| crystal | space group | functional | computed band-gap energy [eV] |
|---|---|---|---|
| CdGeBr4 | C2/m | HSE06 | 3.33 |